Computed values

When C7H7Br2N (space group P21/c, #14) is calculated with DFT-HSE06, the computed band gap is 4.4 eV.
When Ni6ZnAl (space group P-6m2, #187) is calculated with DFT-r2SCAN, the computed band gap is 0.0 eV.
When ordered Mg0.6Hg0.4Se (space group I-4m2, #119) is calculated with DFT-HSE06, the computed band gap is 1.4 eV.
We ran DFT-HSE06 on Pb2ZnNpO8 (space group Cmmm, #65) and found that its computed band gap is 2.7 eV.
We ran r2SCAN+rVV10 on Tl2Ag2PuTe4 (space group C2/m, #12) and found that its computed band gap is 0.2 eV.
When Na3AcPu2S6 (space group C2/m, #12) is calculated with DFT-r2SCAN, the computed band gap is 0.9 eV.
We ran DFT-HSE06 on La2MgAu4Sn (space group P-3m1, #164) and found that its computed band gap is 0.0 eV.
We ran GW (G₀W₀@r2SCAN) on double perovskite La2ZnPtO6 and found that its computed band gap is 3.4 eV.
When Sr4MnFe3O12 (space group Im-3m, #229) is calculated with DFT-HSE06, the computed band gap is 0.0 eV.
We ran DFT-HSE06 on Ta2Fe3Sn (space group P63/mmc) and found that its computed band gap is 0.0 eV.
When CaBi2O6 (space group P42/mnm, #136) is calculated with DFT-HSE06, the computed band gap is 0.9 eV.
We ran DFT-r2SCAN on Sr2PdPtGa4 (space group Amm2) and found that its computed band gap is 0.0 eV.
When Ba2HfO4 (space group I4/mmm, #139) is calculated with DFT-HSE06, the computed band gap is 4.8 eV.
When La4Co3C5 (space group C2/m) is calculated with DFT-r2SCAN, the computed band gap is 0.0 eV.
When Na2VBr4 (space group Cmmm) is calculated with DFT-HSE06, the computed band gap is 3.9 eV.
When Ta2NiRuSn2 (space group I-42d, #122) is calculated with DFT-HSE06, the computed band gap is 0.6 eV.